Calculated properties

B3LYP-D4/C-PCM predicts that the third TS in the oxidation of the Cd-Te linkage of Cd(OH)(H2O)2-TeH (cluster model of CdTe) by H2O2 in water (3 further explicit waters, etchant at 1 mol/L, multistep oxidation; at this point: Cd-O forms) has a Cd–Te distance to the leaving group of 2.845 Å, a modulus of the imaginary frequency ωi of 71 cm⁻¹, a length of the forming Cd–O bond of 2.824 Å and a ∠(forming bond, bond to LG) of 91 °.